{"formula": "the aqueous cleavage of the Si-Br bond of Si(SiH3)3-Br (a cluster model of silicon after a halogen's etch) by water", "case": "no further explicit waters, etchant at 1 mol/L, direct path with no adduct", "xc": "ωB97M-V/SMD//B3LYP-D4", "remark": "this method missed its lab check", "electronic energy of the pre-reaction complex with respect to the separated reactants [kJ/mol]": -15.0, "electronic energy of the exit-channel complex relative to the separated-reactant asymptote [kJ/mol]": 21.9}